Simulation summary

formula & symmetry & case & method & remark & result \\
\hline
W2Ge3C5 & I-4m2 & - & r2SCAN meta-GGA & - & density 8.628 g/cm3; nearest-neighbor distance averaged over all atoms 1.990 Å; lattice parameter along the a axis 3.241 Å; lattice parameter c 23.66 Å; mean distance d_avg of the 4 nearest atoms from the Ge site 1.987 Å \\
MgSnO2 & P4/nmm & - & rev-vdW-DF2 & - & formation energy from the elements -1.96 eV atom⁻¹ \\
PdCuSnBi & Pmm2 & - & PET-OMat-S (machine-learned potential) & without LO-TO splitting & ω_max(Γ) 212 cm-1 \\
ordered NbAs0.75P0.25 & P1 & ordered, space group P1, 44% unlike pairs & SevenNet-0 (machine-learned potential) & - & formation energy from the elements -0.70 eV atom⁻¹ \\
Ti2Mo2CN3 & Imm2 & - & GGA-PBEsol & - & average volume per atom 9.8 A^3/atom \\
cubic CsGeBr3 & Pm-3m & - & GGA-PBEsol & - & average volume per atom 32.6 A^3/atom \\
LaBiGa2O6 & P4/mmm & - & GGA-PBEsol & - & formation energy from the elements -2.00 eV atom⁻¹ \\
Ta2NbC3 & Immm & - & DFT-LDA & doubtful: it includes the strain energy of another functional's geometry & formation energy from the elements -0.62 eV atom⁻¹ \\